formula & space group & case & functional & calculated band gap [eV] \\
\hline
BeHgZnS3 & Imm2 & -1.5% biaxial strain in the (100) plane & ωB97X & 7.19 \\